1. pristine Mo(110), band of the antisymmetric C-H stretch of CH3 bonded to C (2 modes per cell) at the reacting site after the step EtSH → SEt* + H* (EtSH dissociates at a bond to H), 1.1 nm² surface cell: rev-vdW-DF2 (remark: the product may have lower forms) mean length of the bonds involved in the stretch 1.102 angstrom
2. Si(111) with 100% of its topmost atoms present as Si–H (one H each), band of the symmetric C-H stretch of CH3 bonded to C (3 modes per cell) at the reacting site after the step Si-H* + Hf(NEtMe)4 → Si-Hf(NEtMe)3* + HNEtMe, 1.2 nm² surface cell: rev-vdW-DF2 (remark: the product may have lower forms) mean length of the bonds involved in the stretch 1.103 angstrom
3. (1̄11) facet of monoclinic HfO₂ hydroxylated to 2.3 terminal and 2.3 bridging OH sites per nm², band of the Hf-O stretch of OH bonded to Hf (mixed with the torsion of OH bonded to Hf; one mode per cell) at the reacting site after the step (O)2HfCl2* + H2O → (O)2HfCl(OH)* + HCl (earlier: HfCl4 binds at O-H and loses Cl as HCl, then the grafted group loses Cl as HCl to another O-H), 1.3 nm² surface cell: PBEsol (remark: the product may have lower forms) mean length of the bonds involved in the stretch 2.044 angstrom
4. silylated amorphous SiO₂ at coverages of 2.1 nm⁻² for OSi(CH3)3 and 2.1 nm⁻² for OH, band of the Si-O stretch of OH bonded to Si (mixed with the bend of OH bonded to Si; motion of the slab's own bonds; one mode per cell), 1.5 nm² surface cell: r²SCAN+rVV10 (remark: one small patch, and a learned potential made the glass) mean length of the bonds involved in the stretch 1.623 angstrom, Cartesian force constant of the bonded pair projected onto the bond axis 27.2 eV/Å², relative contribution of the named vibration to the band 61 %
5. hydroxylated α-Al₂O₃(0001) (15.3 bridging OH/nm²), band of the O-H stretch of OH bonded to two Al (the lower in wavenumber of 2 such; 2 modes per cell) at the reacting site before the step O-H* + Hf(OMe)4 → O-Hf(OMe)3* + MeOH, 1.4 nm² surface cell: r²SCAN+rVV10 mean length of the bonds involved in the stretch 0.961 angstrom, Cartesian force constant of the bonded pair projected onto the bond axis 49.2 eV/Å²
6. β-Si3N4(0001) with 6.0 NH2 and 6.0 NH per nm², band of the Si-C stretch of CH3 bonded to Si (mixed with the skeletal bend at Si bonded to C and three N; the higher in wavenumber of 2 such; one mode per cell) at the reacting site after the step N-H* + SiMe2(NMe2)2 → N-SiMe(NMe2)2* + CH4, 1.5 nm² cell: PBEsol (remark: the product may have lower forms) mean length of the bonds involved in the stretch 1.873 angstrom
7. clean Si0.5Ge0.5(001)-2×1, band of the antisymmetric Si-H stretch of SiH3 bonded to Si (one mode per cell) at the reacting site after the step SiH4(g) → SiH3* + H* (at the two atoms of one dimer (bare Si and bare Si)), 2.5 nm² surface cell: r²SCAN+rVV10 (remark: the product may have lower forms) mean length of the bonds involved in the stretch 1.485 angstrom, Cartesian force constant of the bonded pair projected onto the bond axis 16.7 eV/Å²
8. 4H-SiC(112̄0) with adsorbed H covering the rest of the surface, band of the Si-H stretch of SiH bonded to three C (the higher in wavenumber of 2 such; 2 modes per cell) at the reacting site before the step SiH4(g) → SiH3* + H* (at two bonded surface atoms (bare Si and bare C)), 1.1 nm² surface cell: r²SCAN+rVV10 mean length of the bonds involved in the stretch 1.485 angstrom, Cartesian force constant of the bonded pair projected onto the bond axis 16.2 eV/Å²
9. (0001) surface of GaN with three quarters of the outermost gallium atoms bonded to NH₂ and the remainder to NH₃, band of the Ga-N stretch of NH3 bonded to Ga (3 modes per cell), 1.0 nm² surface cell: r²SCAN+rVV10 (remark: the slab has an unscreened polarization field) mean length of the bonds involved in the stretch 1.997 angstrom, Cartesian force constant of the bonded pair projected onto the bond axis 7.1 eV/Å², relative contribution of the named vibration to the band 68 %
10. hydroxylated (111) surface of bixbyite In₂O₃ with a bridging OH density of 3.4 nm⁻², band of the antisymmetric C-H stretch of CH3 bonded to Si (6 modes per cell) at the reacting site after the step O-H* + SiMe3(NMe2) → O-SiMe3* + HNMe2, 1.8 nm² surface cell: rev-vdW-DF2 (remark: the product may have lower forms) mean length of the bonds involved in the stretch 1.104 angstrom
11. NH₂/H-terminated AlN(101̄0) (one NH₂ on each surface Al, one H on each surface N), band of the Al-N stretch of NH2 bonded to Al (mixed with the motion of the slab's own bonds; the lower in wavenumber of 2 such; 2 modes per cell) at the reacting site before the step N-H* + Hf(NMe2)4 → N-Hf(NMe2)3* + HNMe2, 0.9 nm² surface cell: r²SCAN+rVV10 mean length of the bonds involved in the stretch 1.829 angstrom, Cartesian force constant of the bonded pair projected onto the bond axis 15.4 eV/Å², relative contribution of the named vibration to the band 68 %
12. bare Ge(001) slab with the (2×1) reconstruction, band of the Si-Si stretch of SiH3 bonded to Si (one mode per cell) at the reacting site after the step Si2H6(g) → Si2H5* + H* (at neighbouring atoms of two dimers in one row (bare Ge and bare Ge)), 2.6 nm² surface cell: r²SCAN+rVV10 (remark: the product may have lower forms) mean length of the bonds involved in the stretch 2.336 angstrom, Cartesian force constant of the bonded pair projected onto the bond axis 9.5 eV/Å², relative contribution of the named vibration to the band 78 %